DFT results

## SrBi2O4 (space group C2/m), -1.5% biaxial strain in the (100) plane
PET-OMAD-S+D3(BJ) (machine-learned potential) results
lowest optical phonon at the zone centre (negative if imaginary): 41.59 cm⁻¹

## GeS2 (space group I-42d), +1.2% biaxial strain in the (110) plane
MACE-MPA-0 (machine-learned potential) results
lowest optical phonon at the zone centre (negative if imaginary): 83.05 cm⁻¹

## HfRu$_{2}$B$_{2}$ (space group I4/mmm)
GGA-PBEsol results
lowest optical phonon at the zone centre (negative if imaginary): 123.1 cm⁻¹

## Ag$_{2}$CdZrS$_{4}$ (space group I$\bar{4}$2m), -1.5% biaxial strain in the (100) plane, other dimensions held
GGA-PBEsol results
lowest optical phonon at the zone centre (negative if imaginary): 19.52 cm⁻¹

## BaAg2SiS4 (space group I222)
GGA-PBEsol results
lowest optical phonon at the zone centre (negative if imaginary): 33.15 cm⁻¹

## Zn$_{2}$GeTe$_{4}$ (space group I$\bar{4}$)
SevenNet-l3i5 (machine-learned potential) results
lowest optical phonon at the zone centre (negative if imaginary): 58.16 cm⁻¹

## BaPdSnSi$_{2}$ (space group I4mm), +3% shear strain between [001] and [110]
GGA-PBEsol results
lowest optical phonon at the zone centre (negative if imaginary): 84.58 cm⁻¹

## Zr$_{3}$MnO (space group Pm$\bar{3}$m)
AM05 results
lowest optical phonon at the zone centre (negative if imaginary): 133.6 cm⁻¹

## NbAs (space group I4$_{1}$md), +2% biaxial strain in the (110) plane
GGA-PBEsol results
lowest optical phonon at the zone centre (negative if imaginary): 142.7 cm⁻¹

## TaNi$_{2}$Ga (space group P4/mmm)
PET-OMat-S (machine-learned potential) results
lowest optical phonon at the zone centre (negative if imaginary): 117.5 cm⁻¹

## CdIn$_{2}$PbAs$_{4}$ (space group I$\bar{4}$2m)
r²SCAN results
lowest optical phonon at the zone centre (negative if imaginary): 45.41 cm⁻¹
mean lattice thermal conductivity at 300 K: 12.03 W/(m K)
lattice thermal conductivity across the c axis at 300 K: 11.95 W/(m K)
lattice thermal conductivity along the c axis at 300 K: 12.19 W/(m K)
mean lattice thermal conductivity at 300 K with a single isotope of each element: 12.14 W/(m K)

## HfTi$_{2}$Al$_{4}$ (space group I4/mmm)
PET-MAD-S 1.6 (machine-learned potential) results
lowest optical phonon at the zone centre (negative if imaginary): 118.1 cm⁻¹

## BaNiO₂ (space group Cmcm), shear strain of +1.2% between the [001] and [010] directions
r²SCAN results
lowest optical phonon at the zone centre (negative if imaginary): 37.22 cm⁻¹

## Rb$_{2}$KTlI$_{4}$ (space group P2/m), +2.4% uniaxial strain along [100], other dimensions held
GGA-PBEsol results
lowest optical phonon at the zone centre (negative if imaginary): 23.31 cm⁻¹
mean electronic relative permittivity: 3.409
long-wavelength refractive index (mean over directions): 1.847

## wurtzite CdO, +4.5% biaxial strain in the (10-10) plane
r²SCAN results
lowest optical phonon at the zone centre (negative if imaginary): 51.31 cm⁻¹

## YCuSe2 (space group P3m1)
DFT-LDA results
lowest optical phonon at the zone centre (negative if imaginary): 87.10 cm⁻¹